[ωB97M-V//ωB97X-D3(BJ)] gas-phase dissociation AlPhCl⁺ → AlPh + Cl⁺ (remark: not checked against measurements): dissociation energy D_0 = 9.80 eV
[PBEsol with a finer k-mesh on r2SCAN+rVV10 geometries] polar orthorhombic Hf0.5Zr0.5O2(111) thin film (space group Pca2_1) with nickel (111) top and bottom electrodes shorted together, t_FE = 6 cation layers, ordered alloy, Ni (FCC) strained to match the FE, single domain, abrupt metal/FE interfaces, P = 0 for cubic fluorite (remark: the same calculation in HSE06 missed its lab check): n-type Schottky barrier with polarisation pointing away from the interface = 1.45 eV, n-type SBH (polarization into the interface) = 1.50 eV, hole injection barrier at the electrode from which the polarization points away = 2.57 eV, hole barrier height for polarization directed toward the interface = 2.52 eV
[rev-vdW-DF2] CHCC on the Al/Ir-terminated (110) surface of IrAl: d_min(C–Al), adsorbate C to surface Al = 2.08 Å, d_min(C–Ir), adsorbate C to surface Ir = 2.11 Å, longest intra-adsorbate C-C bond length = 1.38 Å, adsorbate C–H bond length = 1.09 Å
[r2SCAN] amorphous In-Zn oxide (In:Zn = 1:1), O atom (bonded to 3 In and 1 Zn; 3.91 Å from the defect) at an O vacancy (charge +2; the missing O was bonded to 1 In and 3 Zn; nearest metals Zn at 2.3 Å, Zn at 2.3 Å, Zn at 2.5 Å, In at 2.5 Å and Zn at 3.0 Å) (remark: not checked against measurements; a learned potential made the glass; without the cell's charged background, about 0.2 eV higher per unit of positive charge; with the core hole its sign may differ): initial-state O 1s binding energy relative to the average for oxygen in the defect-free film = -0.43 eV, O 1s binding energy shift in the initial-state approximation, relative to the same atom without the defect = 0.03 eV
[r2SCAN ΔSCF on r2SCAN+rVV10 geometries] amorphous SiO2 with a surface Si-CH3 density of 4.1 nm⁻², Si atom (in Cl3Si; bonded to 3 Cl, and to O of the surface) of reacted SiCl4 (split into Cl3Si (on O) and Cl (on Si)), 0.69 nm⁻² coverage (remark: its lab check passed, but had no case like this; one small patch, and a learned potential made the glass; other products may be lower): Si 2p3/2 core-electron binding energy (CEBE) from the adsorbate-free substrate's vacuum level on a scale anchored to one measured line = 108.66 eV, Si 2p3/2 binding energy shift relative to the substrate peak = 0.57 eV, Si 2p3/2 CLS in the initial-state approximation, relative to the substrate peak = 1.03 eV, final-state contribution to the Si 2p3/2 core-level shift relative to the substrate peak = -0.46 eV
[rev-vdW-DF2] supported Ta_3 cluster on a single layer of WSe2, lowest-energy structure found, unreacted with the surface (remark: the same calculation in r2SCAN+rVV10 missed its lab check): per-atom energy with the bulk metal as zero = 3.83 eV, E_b/n relative to isolated gas-phase atoms (positive = bound) = 4.42 eV
[PBEsol + Boltzmann transport with a constant mean free path] IrO2 (space group P42/mnm), r2SCAN structure (remark: the same calculation in r2SCAN missed its lab check): 1/(e·abs(mean R_H)) at 295 K = 8.13 ×10²² cm⁻³, carrier Hall mobility normalised to a mean free path of 1 nm at 295 K = 0.644 cm²/(V s)
[r2SCAN ΔSCF on r2SCAN+rVV10 geometries] bare Mo(110) slab, Cl atom (bonded to Mo) of intact adsorbed MoCl5, 0.89 nm⁻² coverage (remark: not checked against measurements; may be in another magnetic state; at best metastable, as a reacted form is lower): Cl 2p3/2 initial-state shift vs. H-bound Cl in HCl(g), adsorbate-free surface work function added = -1.94 eV
[PBEsol ΔSCF on r2SCAN geometries] TiN(001)–amorphous ZrO2–TiN(001) junction, O atom (bonded to 4 Zr at 2.05 to 2.50 Å; 4.4 Å into the amorphous ZrO2 from the electrode's outer plane) in a stack (remark: atoms' shifts narrowly missed their lab check; one small model of the interface; the stack has a lower, rebuilt form; the shift's zero is unsure by a few tenths of an eV): O 1s CLS vs. mean BE in a-ZrO2 at 3–5.5 Å from the metal = -0.31 eV, initial-state O 1s binding-energy shift, referenced to the average in the a-ZrO2 at 3–5.5 Å from the metal = -0.19 eV, total minus initial-state O 1s core-level shift (both relative to the mean line in amorphous ZrO2 at 3 to 5.5 Å from the metal) = -0.12 eV
[r2SCAN+rVV10] P-doped amorphous SiO2 (PSG) with eight Si atoms for every P atom (simulation cell Si32P4O74), reaction Si-O + H2 → Si-H + H-O of one molecule with one Si-O bond, for one representative 1.63 Å Si–O bond, attacked Si coordinated by 4 O, leaving O by 2 Si, Si–O–Si angle 130° (remark: not checked against measurements; the glass is a bond-switching model): energy of the molecular precursor state relative to the gas-phase molecule plus the empty glass = -0.11 eV
[r2SCAN] interstitial N at the Σ9 (221)[1-10] symmetric tilt grain boundary in CsCl-type NiAl, 4.06 solute atoms per nm² (remark: a lower structure may exist): d_min(N-Al) = 1.95 Å, d_min(N-Ni) = 1.95 Å, Bader charge on the nitrogen solute = -2.51 e, segregation-induced normal expansion of the grain boundary, relative to the undecorated boundary = 0.19 Å
[r2SCAN] a-InGaZnO4 model prepared by cooling at 270 K/ps, O atom (bonded to 2 Ga and 1 Zn; 2.63 Å from the defect) at an O vacancy holding one H (charge +1; as H on metal; the missing O was bonded to 1 In and 3 Zn; nearest metals Zn at 1.9 Å, Zn at 2.3 Å, In at 2.6 Å, Zn at 2.9 Å and Ga at 3.2 Å) (remark: such values missed their lab check; a learned potential made the glass; includes a lasting rearrangement of the glass): ¹⁷O C_Q = 5.95 MHz, EFG asymmetry parameter η = 0.45
[PBEsol + Boltzmann transport with a constant mean free path] Na2Ca2Ta3O10 (space group I4/mmm), r2SCAN structure (remark: the same calculation in r2SCAN missed its lab check; the mean Hall coefficient's sign depends on the scattering that is assumed; may not be converged; so anisotropic that a polycrystal's value can lie far from the mean; numerically unsure, as it hardly conducts in one direction): normal Hall coefficient at 295 K (low field along a, negative for n-type conduction) = -36.7 ×10⁻¹⁰ m³/C, ordinary Hall resistivity per unit field ρ_H/B at 295 K for weak B along c (negative for electron-like conduction) = -14.0 ×10⁻¹⁰ m³/C, ordinary R_H at 295 K (low-field limit, directional average, negative if electron-like) = -29.1 ×10⁻¹⁰ m³/C
[ωB97X-D3(BJ)] gaseous Si(OMe)3(O2CH)⁻, doublet, anion of: (formato)trimethoxysilane (remark: the ion is at best metastable): Hirshfeld charge q(Si) = 0.50 e, algebraically smallest sum of Hirshfeld atomic charges over one CH₃O ligand = -0.30 e, maximum Hirshfeld charge among the OMe ligands = -0.27 e, Hirshfeld charge on the formato ligand = -0.67 e, Hirshfeld spin population ρ_spin(Si) = 0.03, minimum spin population on one MeO ligand (Hirshfeld) = 0.00
[PBEsol ΔSCF on r2SCAN+rVV10 geometries] bare Rh(111), Si atom (in ClSi; bonded to Cl, and to 3 Rh of the surface) of reacted SiCl2 (split into ClSi (on Rh) and Cl (on Rh)), coverage 1.01 per nm² (remark: its lab check passed, but had no case like this; other products may be lower): Si 2p3/2 core-level binding energy relative to E_F (calibrated against one experimental peak) = 99.74 eV
[r2SCAN on PBEsol geometries] cubic TiC (space group #225), random distribution of O on the C sublattice, defect-to-lattice-site ratio 2.9:100, corresponding to 6% of the carbon positions: approximate Ti share of the projected DOS at the Fermi level = 76 %, approximate C share of the projected DOS at the Fermi level = 23 %, approximate O share of the projected DOS at the Fermi level = 1 %
[r2SCAN+rVV10//rev-vdW-DF2] CH2(ads) on Ru(0001) with an initial EtCp coverage of 1.9 per nm², surface cell area 1.59 nm² (remark: the same calculation in rev-vdW-DF2 missed its lab check on clean surfaces; the clean surface's cell may differ in width): adsorption energy difference from the bare surface (positive if weaker) = 0.13 eV
[HSE06] zinc-blende CdS, substitutional Ge impurity at the Cd site (GeCd): nearest-neighbour Ge–S distance, charge state +2 = 2.27 Å, Δr(Ge) from the lattice site, q = +2 = 0.01 Å
[transition-state theory on r2SCAN+rVV10 (no better than guessing on published processes)] pristine W(110) compared with an amorphous Si3N4 surface carrying 4.3 NH2 and 4.3 NH groups per nm², initial uptake of MoOF4 after the inhibitor acetic acid (100 Pa; a full layer wherever it stays), precursor pressure of 10 Pa (remark: this method missed its lab check on sticking probabilities; first steps on ideal surfaces, not a film's selectivity; one patch of a glass that a learned potential made; the slab has a lower form; this approach missed its lab check on selectivity; uptake on Si3N4 is rough; uptake on W(110) is rough): log10 of the uptake rate ratio of W(110) to Si3N4 at 400 °C = -6.6
[r2SCAN] near-interface O vacancy in SiO2/GaN(1-100), at a depth of 2.2 Å in amorphous SiO2 from interface 2, 2-fold coordinated by Si (remark: one site in one model; a metastable level in HSE06; the same calculation in HSE06 missed its lab check): defect transition level (+2/+1) above E_V of GaN = 0.33 eV, defect transition level (+1/0) above E_V of GaN = 0.48 eV
[r2SCAN+rVV10 on r2SCAN geometries] β-Si3N4(0001) with 6.0 Si-H and 6.0 NH per nm², recoil ejection of H from the surface, momentum imparted along the outward normal to the topmost atom, H, held to the surface by 1 H-Si bond, 1.50 nm² surface cell at 0 K (remark: not checked against measurements): unrelaxed binding energy of H (cost of removal as a neutral atom, all atoms fixed) = 4.10 eV
[r2SCAN+rVV10] AlN(10-10), with one NH2 on each top Al and one H on each top N, reaction N-AlEt2* + H → N-AlEt(CH2CH2)* + H2 (hydrogen abstraction by a radical; following N-H* + AlEt3 → N-AlEt2* + C2H6; the grafted Al is bonded to one N and one NH2 of the surface), 0.93 nm² cell: E_HOMO − E_vac of the slab before the reaction step = -5.56 eV, slab LUMO energy relative to vacuum before the reaction step = -1.38 eV, Δμ_⊥ per cell (TS minus unreacted surface, positive toward vacuum) = -0.18 e Å
[r2SCAN+rVV10] TiN(111) + 1 ML O (next-layer N sites) + 1/3 ML H (on O), tricarbonyl(trimethylenemethane)ruthenium adsorbed, 0.93 nm² supercell: nearest-neighbor distance from the molecule's C to surface H = 2.28 Å, sum of the Bader net atomic charges over the adsorbed molecule = 0.02 e
[r2SCAN] amorphous InGaO_x (In/Ga = 2/1), O atom (bonded to 4 In; 3.39 Å from the defect) at an O vacancy (charge 0; the missing O was bonded to 2 In and 1 Ga; nearest metals In at 1.7 Å, In at 1.7 Å, Ga at 2.6 Å, Ga at 3.1 Å and Ga at 3.3 Å) (remark: such values missed their lab check; a learned potential made the glass; it may ionize in a larger cell): ¹⁷O C_Q = 2.03 MHz, EFG asymmetry parameter η = 0.50
[ωB97M-V/SMD//B3LYP-D4] Ge–Ge scission by F⁻ in aqueous media (germanium modeled as the Ge(GeH3)2(OH)–GeH3 cluster), with 3 extra water molecules treated explicitly, 1 mol L⁻¹ etchant, direct pathway involving no adduct (remark: this method missed its lab check): reactant complex (RC) electronic energy relative to infinitely separated reactants = -44.4 kJ/mol, electronic energy of the intermediate (bond cleaved, new group on the center) relative to the separated reactants = 40.2 kJ/mol, electronic energy of the second transition state (hydrogen transfer) with respect to the isolated reactants = 81.8 kJ/mol, relative electronic energy of the product complex (separated reactants set to zero) = 4.6 kJ/mol
[r2SCAN] 4H-SiC, substitutional Ni impurity at the Si site (NiSi), hexagonal Si position in the 4H lattice, charge q = -1, 3 unpaired e⁻: Ni displacement from the ideal lattice site = 0.00 Å
[HSE06] AlSb, substitutional Fe impurity at the Al site (FeAl) (remark: spin-orbit coupling matters here, and is left out; less sure for a partly filled d or f shell; this method missed its lab check): charge-state transition level (0/1-) referenced to the VBM = 0.32 eV, charge-state transition level (0/1-) under the CBM = 1.44 eV
[LDA] a (110) superlattice of rock-salt MgO and BeO, 5 and 1 cation planes in turn, stress-free, space group Pm, pseudocubic axes a ≤ b, single domain at 0 K and fixed strain (remark: not checked against measurements; r2SCAN+rVV10 misses the rise in permittivity seen in real (Be,Mg)O films): average static dielectric constant = 9.28, total (electronic + ionic) out-of-plane dielectric constant = 8.66, static dielectric constant along a = 9.04, static relative permittivity along the b axis = 9.04, static dielectric tensor component ε_cc = 9.76
[r2SCAN-D4//ωB97X-D3(BJ)] gas-phase dissociative ionization e⁻ + Ir(EtCp)(CO)2 → Ir(CO)2⁺ + EtCp + 2 e⁻ (remark: not checked against measurements; a ground state's spin is unsure): thermochemical onset at 0 K = 12.59 eV
[harmonic transition-state theory on r2SCAN+rVV10//rev-vdW-DF2] conversion of Ta(NH)F* to Ta(HF)N* on N-terminated ε-TaN(10-11) (remark: the same calculation in rev-vdW-DF2 missed its lab check on barriers; no saddle, and the path may rise further): log10 of the forward rate constant in s⁻¹ at 200 °C = -20.1, log10 of the forward rate constant in s⁻¹ at 300 °C = -14.1, log10 of the forward rate constant in s⁻¹ at 400 °C = -9.9
[PBEsol at r2SCAN's lattice] Si, substitutional Se neighboring interstitial O (Se(Si)–O(i)), q = +2, point group Cs: average distance between the defect O and its 2 neighbouring Si atoms in a supercell of 64 lattice sites sampled at a single k-point = 1.629 Å
[B2GP-PLYP-D3(BJ)//ωB97X-D3(BJ)] gaseous Te(CF3)2, name: bis(trifluoromethyl)tellurium (remark: not checked against measurements): vertical ionization energy = 9.64 eV, IP_ad = 9.35 eV, vertical electron affinity (VEA) = 0.29 eV, adiabatic electron affinity (AEA) = 1.23 eV, first VDE of the corresponding monoanion = 3.06 eV